First-principles data

| Crystal | Case | Method | e²Qq/h (¹⁴N) [MHz] | Atomic spin population (Voronoi partitioning) [electrons] |
|---|---|---|---|---|
| wurtzite AlN | Vac_Al-Zn_Al pair, charge -1, spin 3/2, about Cs symmetry, nucleus: N with 3 Al at 1.86 to 1.89 Å, 3.49 Å from the atom with the most spin, mean of 2 alike | r²SCAN on HSE06 geometries | 4.85 | 0.729 |